{"compound": "Al4NiRh5", "space_group": "No. 123", "system": "(110) facet, thickness t = 4.2 Å", "method": "GGA-PBEsol", "largest local magnetic moment (spin contribution) [Bohr magnetons]": 0.447}